1. Gd2Co5IrPt4 [Immm]: MACE-MPA-0 (machine-learned potential) formation energy per atom -0.40 eV per atom
2. Sc2GaN3 [Cmcm]: HSE06 formation energy per atom -1.37 eV per atom
3. Na2Ga2SSe3 [R3m]: optB86b-vdW (remark: doubtful: it includes the strain energy of another functional's geometry) formation energy per atom -0.18 eV per atom
4. BP [P-6m2]: HSE06 (remark: doubtful: it includes the strain energy of another functional's geometry) formation energy per atom 1.00 eV per atom; vs experimental value: BP (cubic, F-43m): formation enthalpy -29 kcal/mol (295 K, from violet phosphorus)
5. LiTaTe2 [P63/mmc]: MS-B86bl formation energy per atom -0.56 eV per atom
6. Zr2PdN [R3m]: r²SCAN formation energy per atom -1.17 eV per atom
7. Ba2MgH6 [P-3m1]: RPA@r2SCAN formation energy per atom -0.56 eV per atom
8. HfZr2SSe5 [Cm]: r2SCAN+D3(BJ) formation energy per atom -1.62 eV per atom
9. ordered Ga2CS0.5Se0.5 [I-4]: vdW-DF3-opt2 formation energy per atom -0.14 eV per atom
10. Lu2HfIr3Co3In3 [Imm2]: r²SCAN (remark: not the ground state) formation energy per atom -0.49 eV per atom
11. LuNi4Sn [F-43m]: r²SCAN formation energy per atom -0.37 eV per atom
12. Li2LaAgI6 [P-3m1]: r²SCAN formation energy per atom -1.35 eV per atom
13. Rb2NaInI2Cl2 [P2/m]: r2SCAN+SOC formation energy per atom -1.60 eV per atom
14. AgZn2GaSe4 [I-42m]: PET-OMat-S (machine-learned potential) formation energy per atom -0.57 eV per atom
15. Y3NO3 [R-3m]: PBEsol formation energy per atom -3.00 eV per atom
16. ordered Zr0.5Ti0.5B2 [Immm]: r²SCAN formation energy per atom -1.05 eV per atom
17. MgMoSe4 [P2/c]: HSE06 formation energy per atom -0.45 eV per atom
18. PdAuSb2 [P-3m1]: SevenNet-l3i5 (machine-learned potential) formation energy per atom -0.25 eV per atom
19. D022 TaPt3 [I4/mmm]: BEEF-vdW formation energy per atom -0.67 eV per atom
20. ilmenite NiTiO3: PBEsol (remark: not the ground state) formation energy per atom -2.13 eV per atom; vs experimental value: formation enthalpy -2.4904 eV/atom (298 K)
21. ordered Tl2PtSTe0.5Se0.5 [Cm]: r²SCAN formation energy per atom -0.42 eV per atom
22. V2Co3Ni [Cmmm]: PBEsol formation energy per atom -0.19 eV per atom
23. RbNbSe3 [Cmc21]: BLYP (remark: doubtful: it includes the strain energy of another functional's geometry) formation energy per atom -1.05 eV per atom
24. Rb2TiF4Cl2 [C2/m]: r2SCAN+D3(BJ) (remark: doubtful: it includes the strain energy of another functional's geometry) formation energy per atom -3.07 eV per atom